DFT results

NZr3 (P6322), (11-22) slab | LDA | work function φ 3.40 eV
CaO5Sc3 (Cmcm), (012) slab | r²SCAN | work function φ 3.68 eV
CTa2 (P63/mmc), (10-14) slab | r²SCAN | work function φ 3.75 eV
NiPdW (Pmmn), (110) slab, no spin | r²SCAN | work function φ 5.03 eV
Ac2GaNi2 (Immm), (310) slab, no spin | r²SCAN | work function φ 2.92 eV
SrRuIn4 (Pmma), (101) surface | r²SCAN | work function φ 3.46 eV
BiNbZr (I4/mmm), (001) slab | r²SCAN+rVV10 | work function φ 3.36 eV
BiLiPd (P63/mmc), (10-11) slab | r²SCAN+rVV10 | work function φ 3.86 eV